Simulation summary

tetragonal Ba1 Cd1 Ga1 Na1 S4 in I$\bar{4}$ by DFT (r2SCAN) -> magnetic moment 0.0 μB per atom
trigonal Mg3 O11 Ta6 in P$\bar{3}$m1 by DFT (r2SCAN) -> mean linear thermal expansion at 300 K in the full quasi-harmonic approximation by r2SCAN 5.4 10⁻⁶/K, share of the positive part of the expansion at 300 K that modes with a negative Grüneisen parameter cancel, by r2SCAN 1 %, ratio of the lattice thermal conductivity to the linear expansion at 300 K in r2SCAN 3.31 MW/m